Computed values

* CaMg₂Sb₂ (P3̄m1), +0.5% uniaxial deformation along [112̄0]: PET-OMat-S (machine-learned potential) strain-induced change in total energy 0.135 meV atom⁻¹, uniaxial stress σ (positive in tension) 0.304 GPa
* BaPdZn₂Si (I4mm), shear strain of +4.5% between the [110] and [001] directions: SevenNet-l3i5 (machine-learned potential) strain-induced change in total energy 3.907 meV atom⁻¹, τ 1.299 GPa